First-principles data

ωB97M-V/SMD//B3LYP-D4 run on neutral Si–Ge bond hydrolysis in Si(GeH3)(OH)2–GeH3 (SiGe cluster model) in water, no extra explicit waters, [etchant] = 1 mol/L, direct path with no adduct formed (remark: this method missed its lab check; ωB97M-V's barriers for Ge and SiGe are far above those from measured etch rates) finished: ΔG‡ component at 25 °C from the electronic energy in vacuum = 125.2 kJ/mol, continuum solvation contribution to ΔG‡ at 25 °C = -34.1 kJ/mol, ΔZPVE term in ΔG‡ (25 °C) = 6.1 kJ/mol, finite-temperature enthalpy correction to the Gibbs free energy barrier (without ZPVE) at 25 °C = -3.0 kJ/mol, entropic component of the activation free energy (−TΔS, 25 °C) = 28.8 kJ/mol
ωB97M-V/SMD//B3LYP-D4 run on aqueous cleavage of the Si-O bond of Si(OH)2F-OH by HO2⁻ (keeping its O-O bond), explicit solvation by 3 further H2O, 1 mol dm⁻³ etchant, by an associative mechanism (remark: this method missed its lab check) finished: ΔG‡ component at 25 °C from the electronic energy in vacuum = 25.6 kJ/mol, continuum solvation contribution to ΔG‡ at 25 °C = 40.1 kJ/mol, ΔZPVE term in ΔG‡ (25 °C) = -7.4 kJ/mol, finite-temperature enthalpy correction to the Gibbs free energy barrier (without ZPVE) at 25 °C = -0.4 kJ/mol, entropic component of the activation free energy (−TΔS, 25 °C) = 0.1 kJ/mol
ωB97M-V/SMD//B3LYP-D4 run on the aqueous cleavage of the Sn-O bond of Sn(OH)2F-OSn(OH)3 (a cluster model of SnO2) by H3PO4, 3 further explicit waters, etchant at 1 mol/L, a path on which the metal first binds the new group (remark: this method missed its lab check; rough, as its top isn't a saddle; the metal has fewer neighbors than in many solids, so may react far more easily than its film; the metal may hold too few waters; ωB97M-V's barriers on metals are below measured ones; forms with a further bridge, which can be much lower, were left out) finished: ΔG‡ component at 25 °C from the electronic energy in vacuum = 194.7 kJ/mol, continuum solvation contribution to ΔG‡ at 25 °C = -121.4 kJ/mol, ΔZPVE term in ΔG‡ (25 °C) = -7.6 kJ/mol, finite-temperature enthalpy correction to the Gibbs free energy barrier (without ZPVE) at 25 °C = 0.4 kJ/mol, entropic component of the activation free energy (−TΔS, 25 °C) = -2.5 kJ/mol
ωB97M-V/SMD//B3LYP-D4 run on Si–Si bond-breaking reaction of OH⁻ with SiH3-SiH3, a cluster model for silicon, in water, no extra explicit H2O, [etchant] = 1 M, associative mechanism (remark: this method missed its lab check; the vibrations don't confirm a saddle; with so few waters the barrier may be far off) finished: ΔG‡ component at 25 °C from the electronic energy in vacuum = -101.5 kJ/mol, continuum solvation contribution to ΔG‡ at 25 °C = 96.8 kJ/mol, ΔZPVE term in ΔG‡ (25 °C) = 6.3 kJ/mol, finite-temperature enthalpy correction to the Gibbs free energy barrier (without ZPVE) at 25 °C = -1.1 kJ/mol, entropic component of the activation free energy (−TΔS, 25 °C) = 27.3 kJ/mol
ωB97M-V/SMD//B3LYP-D4 run on breaking of the Sc-O bond by aqueous F⁻ in scandium silicate modeled as the cluster Sc(OH)2(H2O)-OSi(OH)3, 3 additional explicit waters, etchant concentration 1 mol/L, via initial coordination of the entering group to the metal (remark: this method missed its lab check; the metal has fewer neighbors than in many solids, so may react far more easily than its film; the metal may hold too few waters; ωB97M-V's barriers on metals are below measured ones; forms with a further bridge, which can be much lower, were left out) finished: ΔG‡ component at 25 °C from the electronic energy in vacuum = 12.0 kJ/mol, continuum solvation contribution to ΔG‡ at 25 °C = 28.0 kJ/mol, ΔZPVE term in ΔG‡ (25 °C) = -0.9 kJ/mol, finite-temperature enthalpy correction to the Gibbs free energy barrier (without ZPVE) at 25 °C = -5.7 kJ/mol, entropic component of the activation free energy (−TΔS, 25 °C) = 13.2 kJ/mol
ωB97M-V/SMD//B3LYP-D4 run on the aqueous cleavage of the Si-H bond of Si(SiH3)3-H (a cluster model of silicon) by water, no further explicit waters, etchant at 1 mol/L, direct path with no adduct (remark: this method missed its lab check) finished: ΔG‡ component at 25 °C from the electronic energy in vacuum = 167.4 kJ/mol, continuum solvation contribution to ΔG‡ at 25 °C = 3.0 kJ/mol, ΔZPVE term in ΔG‡ (25 °C) = -6.1 kJ/mol, finite-temperature enthalpy correction to the Gibbs free energy barrier (without ZPVE) at 25 °C = -2.4 kJ/mol, entropic component of the activation free energy (−TΔS, 25 °C) = 27.7 kJ/mol
ωB97M-V/SMD//B3LYP-D4 run on aqueous-phase Si–O bond scission in the SiO2 cluster model Si(OSiH3)(OH)2-OH by HF in the presence of HCl, 3 additional explicit water molecules, 1 M preassociated etchant, associative pathway (remark: this method missed its lab check) finished: ΔG‡ component at 25 °C from the electronic energy in vacuum = -50.2 kJ/mol, continuum solvation contribution to ΔG‡ at 25 °C = 38.6 kJ/mol, ΔZPVE term in ΔG‡ (25 °C) = 10.5 kJ/mol, finite-temperature enthalpy correction to the Gibbs free energy barrier (without ZPVE) at 25 °C = -2.1 kJ/mol, entropic component of the activation free energy (−TΔS, 25 °C) = 59.3 kJ/mol
ωB97M-V/SMD//B3LYP-D4 run on Zr-O bond breaking by aqueous HF/H3O⁺ etchant in the ZrF3-OSi(OH)3 cluster model of Zr silicate, 1 M pre-complexed etchant, +3 explicit H2O, new metal-ligand bond forms first (remark: this method missed its lab check; the metal has fewer neighbors than in many solids, so may react far more easily than its film; the metal may hold too few waters; ωB97M-V's barriers on metals are below measured ones; forms with a further bridge, which can be much lower, were left out) finished: ΔG‡ component at 25 °C from the electronic energy in vacuum = 30.9 kJ/mol, continuum solvation contribution to ΔG‡ at 25 °C = -7.7 kJ/mol, ΔZPVE term in ΔG‡ (25 °C) = 1.3 kJ/mol, finite-temperature enthalpy correction to the Gibbs free energy barrier (without ZPVE) at 25 °C = -0.8 kJ/mol, entropic component of the activation free energy (−TΔS, 25 °C) = 3.1 kJ/mol
ωB97M-V/SMD//B3LYP-D4 run on splitting of the germanium–oxygen bond of Ge(OH)3-OSiH3, a cluster mimicking the oxide formed from SiGe, by a water molecule in aqueous solution, extra explicit H2O: 2, medium: pure water, mechanism: associative (remark: this method missed its lab check) finished: ΔG‡ component at 25 °C from the electronic energy in vacuum = 3.9 kJ/mol, continuum solvation contribution to ΔG‡ at 25 °C = -5.0 kJ/mol, ΔZPVE term in ΔG‡ (25 °C) = 7.4 kJ/mol, finite-temperature enthalpy correction to the Gibbs free energy barrier (without ZPVE) at 25 °C = -9.4 kJ/mol, entropic component of the activation free energy (−TΔS, 25 °C) = 65.6 kJ/mol
ωB97M-V/SMD//B3LYP-D4 run on neutral Si–N hydrolysis of Si(NH2)2(OH)-NHSiH3 (Si3N4 cluster model) in water, no extra explicit H2O, [etchant] = 1 M, associative mechanism (remark: this method missed its lab check; probably overstates the barrier, as another protonated group would leave first; ωB97M-V's Si-N barriers are far below those from measured etch rates) finished: ΔG‡ component at 25 °C from the electronic energy in vacuum = 136.3 kJ/mol, continuum solvation contribution to ΔG‡ at 25 °C = -21.1 kJ/mol, ΔZPVE term in ΔG‡ (25 °C) = -12.6 kJ/mol, finite-temperature enthalpy correction to the Gibbs free energy barrier (without ZPVE) at 25 °C = -0.1 kJ/mol, entropic component of the activation free energy (−TΔS, 25 °C) = -1.7 kJ/mol
ωB97M-V/SMD//B3LYP-D4 run on Ge-Si bond oxidation in SiGe (modeled as a Ge(OH)2F-SiH3 cluster) by peracetic acid (PAA) in aqueous solution, with 3 extra water molecules treated explicitly, 1 mol L⁻¹ etchant, oxidation via a multistep mechanism (remark: this method missed its lab check; ωB97M-V's barriers for Ge and SiGe are far above those from measured etch rates) finished: ΔG‡ component at 25 °C from the electronic energy in vacuum = -28.5 kJ/mol, continuum solvation contribution to ΔG‡ at 25 °C = 26.5 kJ/mol, ΔZPVE term in ΔG‡ (25 °C) = 9.1 kJ/mol, finite-temperature enthalpy correction to the Gibbs free energy barrier (without ZPVE) at 25 °C = -5.5 kJ/mol
ωB97M-V/SMD//B3LYP-D4 run on Si–Si backbond rupture by HF2⁻ in an aqueous medium at a Si(100) site modeled as SiH2-Si on an edge of a Si10 cage with H termination, explicit solvation by 3 further H2O, 1 mol dm⁻³ etchant, by an associative mechanism (remark: this method missed its lab check; rough, as its top isn't a saddle; B3LYP-D4 and ωB97M-V disagree, so the saddle may be misplaced) finished: ΔG‡ component at 25 °C from the electronic energy in vacuum = -61.8 kJ/mol, continuum solvation contribution to ΔG‡ at 25 °C = 97.1 kJ/mol, ΔZPVE term in ΔG‡ (25 °C) = 3.3 kJ/mol, finite-temperature enthalpy correction to the Gibbs free energy barrier (without ZPVE) at 25 °C = 3.2 kJ/mol
ωB97M-V/SMD//B3LYP-D4 run on aqueous cleavage of the Si-O bond of Si(OH)2-O in the ring Si(OH)2O(SiH2O)3 (a cluster model of SiO2) by HF with HCl, 3 additional explicit water molecules, 1 M preassociated etchant, associative pathway (remark: this method missed its lab check) finished: ΔG‡ component at 25 °C from the electronic energy in vacuum = -14.7 kJ/mol, continuum solvation contribution to ΔG‡ at 25 °C = -1.9 kJ/mol, ΔZPVE term in ΔG‡ (25 °C) = 9.3 kJ/mol, finite-temperature enthalpy correction to the Gibbs free energy barrier (without ZPVE) at 25 °C = -1.1 kJ/mol, entropic component of the activation free energy (−TΔS, 25 °C) = 62.1 kJ/mol
ωB97M-V/SMD//B3LYP-D4 run on the aqueous cleavage of the Al-N bond of Al(OH)2(H2O)-NHAl(OH)2(H2O) (a cluster model of AlN) by HF2⁻ with NH4⁺, 3 further explicit waters, etchant at 1 mol/L, its parts already together, a path on which the metal first binds the new group (remark: this method missed its lab check; the metal has fewer neighbors than in many solids, so may react far more easily than its film; the metal may hold too few waters; ωB97M-V's barriers on metals are below measured ones; forms with a further bridge, which can be much lower, were left out) finished: ΔG‡ component at 25 °C from the electronic energy in vacuum = 68.4 kJ/mol, continuum solvation contribution to ΔG‡ at 25 °C = -20.3 kJ/mol, ΔZPVE term in ΔG‡ (25 °C) = -6.2 kJ/mol, finite-temperature enthalpy correction to the Gibbs free energy barrier (without ZPVE) at 25 °C = -1.2 kJ/mol, entropic component of the activation free energy (−TΔS, 25 °C) = 3.0 kJ/mol
ωB97M-V/SMD//B3LYP-D4 run on Al-O bond breaking by HF2⁻(aq) in Al2O3 modeled as an AlF2(H2O)-OAl(OH)2(H2O) cluster, 3 additional explicit waters, etchant concentration 1 mol/L, via initial coordination of the entering group to the metal (remark: this method missed its lab check; the metal has fewer neighbors than in many solids, so may react far more easily than its film; the metal may hold too few waters; ωB97M-V's barriers on metals are below measured ones; forms with a further bridge, which can be much lower, were left out) finished: ΔG‡ component at 25 °C from the electronic energy in vacuum = 9.5 kJ/mol, continuum solvation contribution to ΔG‡ at 25 °C = 34.3 kJ/mol, ΔZPVE term in ΔG‡ (25 °C) = -4.8 kJ/mol, finite-temperature enthalpy correction to the Gibbs free energy barrier (without ZPVE) at 25 °C = -0.8 kJ/mol, entropic component of the activation free energy (−TΔS, 25 °C) = -0.8 kJ/mol
ωB97M-V/SMD//B3LYP-D4 run on the aqueous cleavage of the Ge-O bond of Ge(OH)3-OSiH3 (a cluster model of SiGe's oxide) by H3PO4, 2 further explicit waters, etchant at 1 mol/L, associative path (remark: this method missed its lab check) finished: ΔG‡ component at 25 °C from the electronic energy in vacuum = -120.8 kJ/mol, continuum solvation contribution to ΔG‡ at 25 °C = 91.0 kJ/mol, ΔZPVE term in ΔG‡ (25 °C) = 9.7 kJ/mol, finite-temperature enthalpy correction to the Gibbs free energy barrier (without ZPVE) at 25 °C = -3.3 kJ/mol, entropic component of the activation free energy (−TΔS, 25 °C) = 63.1 kJ/mol
ωB97M-V/SMD//B3LYP-D4 run on H3PO4-aided aqueous reaction of water with the SiBN model cluster SiF3-NHBH2 that breaks the Si–N bond, explicit solvation by 3 further H2O, 1 mol dm⁻³ etchant, by an associative mechanism (remark: this method missed its lab check; ωB97M-V's Si-N barriers are far below those from measured etch rates) finished: ΔG‡ component at 25 °C from the electronic energy in vacuum = -20.8 kJ/mol, continuum solvation contribution to ΔG‡ at 25 °C = 26.7 kJ/mol, ΔZPVE term in ΔG‡ (25 °C) = 2.7 kJ/mol, finite-temperature enthalpy correction to the Gibbs free energy barrier (without ZPVE) at 25 °C = -4.3 kJ/mol, entropic component of the activation free energy (−TΔS, 25 °C) = 64.1 kJ/mol
ωB97M-V/SMD//B3LYP-D4 run on Si-Ge bond breaking by OH⁻(aq) in SiGe modeled as a Si(GeH3)(OH)2-GeH3 cluster, explicit solvation by 2 further H2O, 1 mol dm⁻³ etchant, by an associative mechanism (remark: this method missed its lab check; ωB97M-V's barriers for Ge and SiGe are far above those from measured etch rates) finished: ΔG‡ component at 25 °C from the electronic energy in vacuum = 45.3 kJ/mol, continuum solvation contribution to ΔG‡ at 25 °C = 4.2 kJ/mol, ΔZPVE term in ΔG‡ (25 °C) = -3.5 kJ/mol, finite-temperature enthalpy correction to the Gibbs free energy barrier (without ZPVE) at 25 °C = -3.5 kJ/mol, entropic component of the activation free energy (−TΔS, 25 °C) = 9.4 kJ/mol
ωB97M-V/SMD//B3LYP-D4 run on Si–N bond cleavage in Si(CH3)(NH2)2-NHSiH3 (SiCN cluster model) by two HF molecules in aqueous solution, 3 additional explicit water molecules, 1 M preassociated etchant, associative pathway (remark: this method missed its lab check; probably overstates the barrier, as another protonated group would leave first; ωB97M-V's Si-N barriers are far below those from measured etch rates) finished: ΔG‡ component at 25 °C from the electronic energy in vacuum = 37.4 kJ/mol, continuum solvation contribution to ΔG‡ at 25 °C = 1.6 kJ/mol, ΔZPVE term in ΔG‡ (25 °C) = -2.0 kJ/mol, finite-temperature enthalpy correction to the Gibbs free energy barrier (without ZPVE) at 25 °C = -3.6 kJ/mol, entropic component of the activation free energy (−TΔS, 25 °C) = 7.5 kJ/mol